Crystal, System, Method, Remark, Lower limit of log_10[R_uptake(Ru(0001))/R_uptake(SiO2)] at 150 °C, Lower limit of log_10[R_uptake(Ru(0001))/R_uptake(SiO2)] at 250 °C, "Upper bound for the uptake rate on Ru(0001) relative to that on SiO2, as log10, at 150 °C", "Upper bound for the uptake rate on Ru(0001) relative to that on SiO2, as log10, at 250 °C"
bare Ru(0001) surface relative to amorphous SiO2 with 4.1 OH nm⁻², "initial uptake of dicobalt hexacarbonyl tert-butylacetylene with no inhibitor, partial pressure of the precursor: 10 Pa", transition-state theory on r2SCAN+rVV10 (no better than guessing on published processes), "this method missed its lab check on sticking probabilities; first steps on ideal surfaces, not a film's selectivity; one patch of a glass that a learned potential made; the limits are for a further step that takes 1 s or no time; the slab has a lower form; this approach missed its lab check on selectivity; uptake on Ru(0001) may be too high; uptake on SiO2 may be too low", 12.2, 11.2, 14.8, 12.8